Mo2TiHf5N8 in P2/m | PBEsol (remark: doubtful: the cell and its end members may not have kept one structure) | Ti3MoN4–Hf3MoN4 mixing energy (R-3m endmembers as reference): 4.020 meV per atom